compound, space group, system, functional, remark, result
gallium nitride GaN, -, "point defect Er_Ga, μ_Er − μ_Er(elemental) = 0 eV, μ_Ga − μ_Ga(elemental) = 0 eV", r2SCAN with HSE06 band edges, the guest's 4f shell is frozen; not checked against measurements, "defect formation energy ΔHD,q (q = 0, EF = EV) -1.06 eV; ΔHf (EF = E_VBM + Eg/2) -1.06 eV"
CuAu-ordered GaAlAs2, P-4m2, "interstitial Ag, an ordered alloy, in the growth that favours it most, with chemical potentials relative to the elements of 0 eV for Ag", r2SCAN with HSE06 band edges, a lower state may be missing; not checked against measurements, "defect formation energy ΔHD,q (q = +1, EF = EV) 1.16 eV; ΔHf (EF = E_VBM + Eg/2) 2.08 eV"
tellurantimony (Sb2Te3), -, "point defect Mo_Sb, growth conditions chosen to minimise the dopant's formation energy, chemical potentials of -0.48 eV (Mo) and 0 eV (Sb) referenced to the elements", r2SCAN+rVV10 with HSE06 band edges, an unsure finite-size correction; a lower state may be missing; not checked against measurements, "defect formation energy ΔHD,q (q = -1, EF = EV) 2.14 eV"
β-CSi, -, "point defect Zr_C, chemical potentials referenced to the elemental phases", HSE06 hybrid DFT, a hybrid suits this metal reservoir poorly; not checked against measurements, "defect formation energy ΔHD,q (q = 0, EF = EV) 8.98 eV"
B-Ta2O5, C2/c, "Re on Ta's site, with the pure elements as reservoirs", HSE06 hybrid DFT, a hybrid suits this metal reservoir poorly; not checked against measurements, "defect formation energy ΔHD,q (q = -2, EF = EV) 13.17 eV; defect formation energy ΔHD,q (q = -3, EF = EV) 17.76 eV"
alpha-Al2O3, R-3c, "Pt on Al's site, in the growth that favours it most, with chemical potentials relative to the elements of 0 eV for Pt and -6.62 eV for Al", r2SCAN with HSE06 band edges, not checked against measurements, "defect formation energy ΔHD,q (q = +2, EF = EV) -2.07 eV; defect formation energy ΔHD,q (q = +1, EF = EV) -1.50 eV; defect formation energy ΔHD,q (q = 0, EF = EV) 2.68 eV; defect formation energy ΔHD,q (q = -1, EF = EV) 7.57 eV; defect formation energy ΔHD,q (q = -2, EF = EV) 13.84 eV; ΔHf (EF = E_VBM + Eg/2) 2.55 eV"
AsGeSe, Pnna, "point defect B_i, at the chemical-potential limit giving the lowest formation energy, Δμ(B) = -0.22 eV (elemental reference)", r2SCAN+rVV10 with HSE06 band edges, a lower state may be missing; not checked against measurements, "defect formation energy ΔHD,q (q = +3, EF = EV) 0.97 eV; defect formation energy ΔHD,q (q = +2, EF = EV) 1.14 eV; defect formation energy ΔHD,q (q = 0, EF = EV) 2.70 eV; defect formation energy ΔHD,q (q = -1, EF = EV) 4.07 eV"
cubic CdS, F-43m, "point defect As_i, at the chemical-potential limit giving the lowest formation energy, Δμ(As) = 0 eV (elemental reference)", r2SCAN with HSE06 band edges, a lower state may be missing; the guest may have taken a host atom's site; not checked against measurements, "defect formation energy ΔHD,q (q = -1, EF = EV) 4.89 eV"